r2SCAN meta-GGA predicts that CrFe14Ge (space group Cmmm) has an electrons per atom (filled shells, Ge 4p) of 3.4 and a band centre from the Fermi level (filled shells, Ge 4p) of -4.61 eV.
r2SCAN meta-GGA predicts that HfPdAg (space group P4/nmm) has a shear modulus of 58.4 GPa, a Young's modulus of 155 GPa, a Poisson ratio of 0.33, a density of 12.3 g/cm³, a hydrostatic bulk modulus of 148 GPa and a universal anisotropy index of 1.6.
r2SCAN+rVV10 predicts that Tl4Se2S (space group Cmcm) has an absorption of a small sphere in water (400 to 700 nm) of 9.9 μm²/μm³ and an absorption of a small sphere in water (700 to 1350 nm) of 5.3 μm²/μm³.
HSE06 hybrid DFT gives K2Be2Si6O15 (space group Cmc21) a theoretical band gap of 6.65 eV.
r2SCAN meta-GGA predicts that ScNi5 (space group F-43m) has a nearest neighbours (Ni–Ni) of 2.32 Å and a nearest neighbours (Sc–Ni) of 2.75 Å.
r2SCAN meta-GGA predicts that LaIrPH (space group P4/nmm) has a resistivity times mean free path along worst axis of 72.6 ×10⁻¹⁶ Ω m².
r2SCAN meta-GGA predicts that iridium-193 Mössbauer spectra of Sc4IrZn2Al (space group R-3m) has an isomer shift against Ir metal (Ir) of 2.11 mm/s.
r2SCAN meta-GGA gives m-Ni4B3 an elastic constant (C11) of 478 GPa, an elastic constant (C12) of 185 GPa, an elastic constant (C13) of 188 GPa, an elastic constant (C22) of 385 GPa, an elastic constant (C23) of 118 GPa and an elastic constant (C33) of 335 GPa.